Simulation summary

Compound	Symmetry	Functional	Result
Rb3CeAc2O6	#12	r²SCAN+U	magnetisation 0.047 T
TiW3N4	#221	r2SCAN	electrons per atom (filled shells, Ti 3d) 2.6; band centre from the Fermi level (filled shells, Ti 3d) -3.97 eV; electrons per atom (filled shells, W 5d) 4.3; band centre from the Fermi level (filled shells, W 5d) -4.62 eV; electrons per atom (filled shells, N 2p) 4.2; band centre from the Fermi level (filled shells, N 2p) -7.07 eV
KAu(IO3)4	#1	r2SCAN	elastic constant (C44) 23.8 GPa; elastic constant (C55) 9.8 GPa; elastic constant (C66) 11.6 GPa; elastic constant (C14) 0.2 GPa; elastic constant (C15) 0.1 GPa; elastic constant (C16) 1.5 GPa
NaZnUN3	#11	r2SCAN	electrons per atom (filled shells, Zn 3d) 9.9; band centre from the valence band top (filled shells, Zn 3d) -6.33 eV; electrons per atom (filled shells, U 6d) 2.0; band centre from the valence band top (filled shells, U 6d) -3.33 eV; electrons per atom (filled shells, U 5f) 2.6; band centre from the valence band top (filled shells, U 5f) -1.69 eV
LaCrS3	Pnma	r2SCAN	bulk modulus 90 GPa
Ag2USb2S6	#12	r2SCAN	electron effective mass 11.00 m_e
Ba2AuGa7	#99	r2SCAN	unscreened plasma energy of free electrons 4.37 eV; least unscreened plasma energy over polarisations 2.91 eV; lowest plasmon 11.89 eV; plasmonic quality −ε1/ε2 at 633 nm 0.14; sunlight absorbed by an opaque piece 38 %; daylight through a 10 nm film 22 %
Pr3CBr5	P-1	r²SCAN+rVV10	electrons per atom (filled shells, Pr 5d) 1.9; band centre from the valence band top (filled shells, Pr 5d) -3.76 eV; electrons per atom (filled shells, C 2p) 3.1; band centre from the valence band top (filled shells, C 2p) -4.17 eV; electrons per atom (filled shells, Br 4p) 5.3; band centre from the valence band top (filled shells, Br 4p) -4.94 eV
K4NpS5	#87	r²SCAN+rVV10	field gradient Vzz (K) 2.37 ×10²¹ V/m²; field gradient's asymmetry (K) 0.02; quadrupole coupling size (K) 3.46 MHz; highest NQR line (K) 1.73 MHz
Mg4W2O9	C2/c	r²SCAN+U	sizes of spin moments (with spin-orbit coupling, W) 0.37 μB; net spin moment (with spin-orbit coupling) 1.92 μB per formula unit
ScPdCuIn	F-43m	r2SCAN	permittivity at 633 nm (ε1) -7.3; permittivity at 633 nm (ε2) 7.6
RbCu3F6	#5	HSE06	calculated gap of one spin 4.88 eV